Within PBE, VOF3 (No. 30) (+0.75% biaxial strain in the (100) plane) (remark: doubtful) is found to have a conduction-band effective mass of 5.44 m_0. RuO4 (No. 15) was studied in rev-vdW-DF2, where its conduction-band effective mass equals 2.45 m_0. příbramite (CuSbSe2) (+3% biaxial strain in the (001) plane) was studied in PBE, where its conduction-band effective mass equals 0.24 m_0. Within LDA, ordered Na0.5Li2.5Bi (No. 156) (remark: doubtful) is found to have a conduction-band effective mass of 0.08 m_0. In the lab, unstrained TiBaO3 (P4mm) shows an electron mass of 6.5 m_e. Within PBEsol, rhombohedral TiBaO3 (-1% biaxial strain in the (0001) plane) (remark: doubtful) is found to have a conduction-band effective mass of 0.87 m_0. Within revPBE+D3(BJ), Sn2GaInO6 (No. 146) is found to have a conduction-band effective mass of 1.24 m_0. Within PBE+D3, orthorhombic MgSiN2 (No. 33) (+2% biaxial strain in the (010) plane, other dimensions held) is found to have a conduction-band effective mass of 0.33 m_0. Within LDA, Al4TeSe2S (No. 156) is found to have a conduction-band effective mass of 0.60 m_0. cubic perovskite RbZnF3 (Pm-3m) was studied in PBE, where its conduction-band effective mass equals 0.42 m_0. Ti2ZrPb3O9 (No. 6) (+4.5% shear strain between [100] and [010]) was studied in r²SCAN (remark: doubtful), where its conduction-band effective mass equals 0.98 m_0. Within r²SCAN, GaBiS2Te (No. 44) is found to have a conduction-band effective mass of 0.78 m_0. Mg2HfSiO6 (Cc) was studied in WC, where its conduction-band effective mass equals 0.44 m_0. MnMgO2 (No. 12) was studied in r²SCAN, where its conduction-band effective mass equals 0.38 m_0. Within optB88-vdW, NbTaLi8K2O10 (No. 1) (+1.6% biaxial strain in the (010) plane) (remark: doubtful) is found to have a conduction-band effective mass of 5.25 m_0. NiPt3Ti4Ge4 (No. 160) was studied in optB88-vdW, where its conduction-band effective mass equals 2.31 m_0. Sn2HfGeN4 (Cm) (+2.25% uniaxial strain along [100]) was studied in PBE, where its conduction-band effective mass equals 0.51 m_0.